tetragonal PdNiInSn in No. 99, uniaxial strain ∥ [001]: -3.6% by DFT-LDA → calculated energy band gap 0.00 eV
rhombohedral Fe6C3N2 in No. 166 by MGGAC → calculated energy band gap 0.00 eV
trigonal ReMo2Se4Te2 in No. 156 by r²SCAN+rVV10 → magnetization M 0.10 μ_B/atom
davemaoite (CaSiO3) in No. 221, (001)-plane biaxial strain: -2.25% by r²SCANh → calculated smallest direct gap 7.321 eV, E(ε) − E(0) 13.68 meV atom⁻¹, average of the two in-plane principal stresses (tension taken as positive) -10.75 GPa
cubic BaSrFeSbO6 in No. 216 by GGA-PBEsol → magnetization M 0.50 μ_B/atom
tetragonal PrRhSi in No. 129 by GGA-PBEsol → DOS near EF (about ±0.2 eV) 2.021 states/eV per atom, spin polarization near EF 86.05 %, highest spin moment of any atom 1.984 μ_B
monoclinic Hf2SnO in No. 9 by optB86b-vdW (remark: doubtful: it includes the strain energy of another functional's geometry) → ΔHf -1.49 eV per atom
monoclinic ordered Hf0.5Zr0.5Ag4 in No. 12, uniaxial strain ∥ [100]: +1.2% by r²SCAN → average volume per atom 18.1 A^3/atom